{"compound": "OsO₂", "space_group": "P4₂/mnm", "system": "cell and coordinates from the r²SCAN meta-GGA", "method": "LAK + Boltzmann transport with a constant mean free path", "remark": "the same calculation in r2SCAN missed its lab check", "apparent carrier density from the size of the mean Hall coefficient at 295 K [×10²² cm⁻³]": 1.36, "Hall mobility at 295 K per nm of mean free path [cm²/(V s)]": 2.58}
{"compound": "Mg₅In₂", "space_group": "Ibam", "system": "at the r2SCAN equilibrium geometry, lattice constants ordered c < a < b", "method": "r2SCAN + spin-orbit coupling + Boltzmann transport with a constant mean free path", "remark": "the same calculation in r2SCAN missed its lab check", "apparent carrier density from the size of the mean Hall coefficient at 295 K [×10²² cm⁻³]": 6.60, "Hall mobility at 295 K per nm of mean free path [cm²/(V s)]": 0.587}
{"compound": "BaTiSe3", "space_group": "P63/mmc", "system": "r2SCAN structure", "method": "PBEsol + Boltzmann transport with a constant mean free path", "remark": "the same calculation in r2SCAN missed its lab check; without dispersion, so weakly bound layers or chains may lie too far apart; so anisotropic that a polycrystal's value can lie far from the mean", "apparent carrier density from the size of the mean Hall coefficient at 295 K [×10²² cm⁻³]": 0.165, "Hall mobility at 295 K per nm of mean free path [cm²/(V s)]": 6.74}
{"compound": "SrCu₂Sb₂", "space_group": "P4/nmm", "system": "cell and coordinates from the r²SCAN meta-GGA", "method": "r2SCAN + Boltzmann transport with a constant mean free path", "remark": "this method missed its lab check; so anisotropic that a polycrystal's value can lie far from the mean", "apparent carrier density from the size of the mean Hall coefficient at 295 K [×10²² cm⁻³]": 1.13, "Hall mobility at 295 K per nm of mean free path [cm²/(V s)]": 2.87}
{"compound": "LuPd₂Sn", "space_group": "Fm3̄m", "system": "cell and coordinates from the r²SCAN meta-GGA", "method": "r2SCAN + Boltzmann transport with a constant mean free path", "remark": "this method missed its lab check", "apparent carrier density from the size of the mean Hall coefficient at 295 K [×10²² cm⁻³]": 1.82, "Hall mobility at 295 K per nm of mean free path [cm²/(V s)]": 2.48}
{"compound": "K4P3", "space_group": "Cmcm", "system": "r2SCAN structure, axes a < b < c", "method": "PBEsol + Boltzmann transport with a constant mean free path", "remark": "the same calculation in r2SCAN missed its lab check; without dispersion, so weakly bound layers or chains may lie too far apart; so anisotropic that a polycrystal's value can lie far from the mean; numerically unsure, as it hardly conducts in one direction", "apparent carrier density from the size of the mean Hall coefficient at 295 K [×10²² cm⁻³]": 0.170}
{"compound": "Nb₅GaSn₂", "space_group": "I4/mcm", "system": "cell and coordinates from the r²SCAN meta-GGA", "method": "r2SCAN + Boltzmann transport with a constant mean free path", "remark": "this method missed its lab check; the bands' parts of the mean Hall coefficient nearly cancel, so unequal scattering could change even its sign", "apparent carrier density from the size of the mean Hall coefficient at 295 K [×10²² cm⁻³]": 3.94, "Hall mobility at 295 K per nm of mean free path [cm²/(V s)]": 0.731}
{"compound": "LaNiP", "space_group": "P6₃/mmc", "system": "cell and coordinates from the r²SCAN meta-GGA", "method": "r2SCAN + spin-orbit coupling + Boltzmann transport with a constant mean free path", "remark": "the same calculation in r2SCAN missed its lab check; so anisotropic that a polycrystal's value can lie far from the mean", "apparent carrier density from the size of the mean Hall coefficient at 295 K [×10²² cm⁻³]": 5.81, "Hall mobility at 295 K per nm of mean free path [cm²/(V s)]": 0.394}
{"compound": "LuPd2Si2", "space_group": "I4/mmm", "system": "r2SCAN structure", "method": "HSE06 + Boltzmann transport with a constant mean free path", "remark": "the same calculation in r2SCAN missed its lab check", "apparent carrier density from the size of the mean Hall coefficient at 295 K [×10²² cm⁻³]": 10.6, "Hall mobility at 295 K per nm of mean free path [cm²/(V s)]": 0.528}
{"compound": "Rh₅B₄", "space_group": "P6₃/mmc", "system": "cell and coordinates from the r²SCAN meta-GGA", "method": "PBEsol + Boltzmann transport with a constant mean free path", "remark": "the same calculation in r2SCAN missed its lab check", "apparent carrier density from the size of the mean Hall coefficient at 295 K [×10²² cm⁻³]": 2.47, "Hall mobility at 295 K per nm of mean free path [cm²/(V s)]": 1.62}
{"compound": "Li₂AuGe", "space_group": "F4̄3m", "system": "cell and coordinates from the r²SCAN meta-GGA", "method": "LAK + Boltzmann transport with a constant mean free path", "remark": "the same calculation in r2SCAN missed its lab check", "apparent carrier density from the size of the mean Hall coefficient at 295 K [×10²² cm⁻³]": 3.09, "Hall mobility at 295 K per nm of mean free path [cm²/(V s)]": 1.84}
{"compound": "rock-salt LaTe", "space_group": "Fm-3m", "system": "r2SCAN structure", "method": "r2SCAN + spin-orbit coupling + Boltzmann transport with a constant mean free path", "remark": "the same calculation in r2SCAN missed its lab check; without dispersion, so weakly bound layers or chains may lie too far apart", "apparent carrier density from the size of the mean Hall coefficient at 295 K [×10²² cm⁻³]": 1.99, "Hall mobility at 295 K per nm of mean free path [cm²/(V s)]": 2.20}
{"compound": "YNiAl3", "space_group": "Pnma", "system": "r2SCAN structure, axes b < a < c", "method": "r2SCAN + Boltzmann transport with a constant mean free path", "remark": "this method missed its lab check; so anisotropic that a polycrystal's value can lie far from the mean", "apparent carrier density from the size of the mean Hall coefficient at 295 K [×10²² cm⁻³]": 2.16, "Hall mobility at 295 K per nm of mean free path [cm²/(V s)]": 1.51}
{"compound": "LaMgSi₂", "space_group": "I4₁/amd", "system": "cell and coordinates from the r²SCAN meta-GGA", "method": "r2SCAN + Boltzmann transport with a constant mean free path", "remark": "this method missed its lab check; the bands' parts of the mean Hall coefficient nearly cancel, so unequal scattering could change even its sign; so anisotropic that a polycrystal's value can lie far from the mean", "apparent carrier density from the size of the mean Hall coefficient at 295 K [×10²² cm⁻³]": 2.39, "Hall mobility at 295 K per nm of mean free path [cm²/(V s)]": 0.787}
{"compound": "LiAg₂Al", "space_group": "Fm3̄m", "system": "cell and coordinates from the r²SCAN meta-GGA", "method": "HSE06 + Boltzmann transport with a constant mean free path", "remark": "the same calculation in r2SCAN missed its lab check", "apparent carrier density from the size of the mean Hall coefficient at 295 K [×10²² cm⁻³]": 10.3, "Hall mobility at 295 K per nm of mean free path [cm²/(V s)]": 0.694}
{"compound": "ZrOsGe", "space_group": "P6̄2m", "system": "cell and coordinates from the r²SCAN meta-GGA", "method": "r2SCAN + Boltzmann transport with a constant mean free path", "remark": "this method missed its lab check; so anisotropic that a polycrystal's value can lie far from the mean", "apparent carrier density from the size of the mean Hall coefficient at 295 K [×10²² cm⁻³]": 1.08, "Hall mobility at 295 K per nm of mean free path [cm²/(V s)]": 3.67}
{"compound": "Ni₁₃In₉", "space_group": "C2/m", "system": "crystal structure from r²SCAN, cell edges b, c, a in order of increasing length", "method": "r2SCAN + Boltzmann transport with a constant mean free path", "remark": "this method missed its lab check; the bands' parts of the mean Hall coefficient nearly cancel, so unequal scattering could change even its sign", "apparent carrier density from the size of the mean Hall coefficient at 295 K [×10²² cm⁻³]": 5.84, "Hall mobility at 295 K per nm of mean free path [cm²/(V s)]": 0.625}
{"compound": "tetragonal TaRu", "system": "cell and coordinates from the r²SCAN meta-GGA", "method": "r2SCAN + spin-orbit coupling + Boltzmann transport with a constant mean free path", "remark": "the same calculation in r2SCAN missed its lab check; the lattice has imaginary phonons at 295 K in one or more functionals; the mean Hall coefficient's sign depends on the scattering that is assumed", "apparent carrier density from the size of the mean Hall coefficient at 295 K [×10²² cm⁻³]": 9.45, "Hall mobility at 295 K per nm of mean free path [cm²/(V s)]": 1.06}
{"compound": "AuTl₂", "space_group": "I4/mcm", "system": "cell and coordinates from the r²SCAN meta-GGA", "method": "r2SCAN + spin-orbit coupling + Boltzmann transport with a constant mean free path", "remark": "the same calculation in r2SCAN missed its lab check", "apparent carrier density from the size of the mean Hall coefficient at 295 K [×10²² cm⁻³]": 3.27, "Hall mobility at 295 K per nm of mean free path [cm²/(V s)]": 1.09}
{"compound": "Hf5NiSn3", "space_group": "P63/mcm", "system": "r2SCAN structure", "method": "LAK + Boltzmann transport with a constant mean free path", "remark": "the same calculation in r2SCAN missed its lab check; so anisotropic that a polycrystal's value can lie far from the mean", "apparent carrier density from the size of the mean Hall coefficient at 295 K [×10²² cm⁻³]": 9.15, "Hall mobility at 295 K per nm of mean free path [cm²/(V s)]": 0.405}
{"compound": "LuAg₄", "space_group": "I4/m", "system": "cell and coordinates from the r²SCAN meta-GGA", "method": "LAK + Boltzmann transport with a constant mean free path", "remark": "the same calculation in r2SCAN missed its lab check", "apparent carrier density from the size of the mean Hall coefficient at 295 K [×10²² cm⁻³]": 2.72, "Hall mobility at 295 K per nm of mean free path [cm²/(V s)]": 1.46}
{"compound": "ZrTi2Ga4", "space_group": "I4/mmm", "system": "r2SCAN structure", "method": "r2SCAN + spin-orbit coupling + Boltzmann transport with a constant mean free path", "remark": "the same calculation in r2SCAN missed its lab check; so anisotropic that a polycrystal's value can lie far from the mean", "apparent carrier density from the size of the mean Hall coefficient at 295 K [×10²² cm⁻³]": 2.48, "Hall mobility at 295 K per nm of mean free path [cm²/(V s)]": 1.87}
{"compound": "TaRuB", "space_group": "Pmma", "system": "crystal structure from r²SCAN, cell edges b, c, a in order of increasing length", "method": "r2SCAN + Boltzmann transport with a constant mean free path", "remark": "this method missed its lab check; so anisotropic that a polycrystal's value can lie far from the mean", "apparent carrier density from the size of the mean Hall coefficient at 295 K [×10²² cm⁻³]": 1.75, "Hall mobility at 295 K per nm of mean free path [cm²/(V s)]": 2.63}
{"compound": "simple cubic Sb", "system": "cell and coordinates from the r²SCAN meta-GGA", "method": "PBEsol + Boltzmann transport with a constant mean free path", "remark": "the same calculation in r2SCAN missed its lab check; without dispersion, so weakly bound layers or chains may lie too far apart; the lattice has imaginary phonons at 295 K in one or more functionals", "apparent carrier density from the size of the mean Hall coefficient at 295 K [×10²² cm⁻³]": 63.4, "Hall mobility at 295 K per nm of mean free path [cm²/(V s)]": 0.143}